Simulation summary

With DFT-PBE, we obtain for cubic AsCuGe (#216) a density of states within about 0.2 eV of the Fermi energy of 0.240 states/eV per atom, a mean Fermi velocity ⟨vF⟩ of 5.135 10⁵ m/s, a Hill shear modulus of 18.98 GPa, an E_Hill of 52.87 GPa, a C11 of 121.1 GPa and a C12 of 63.08 GPa.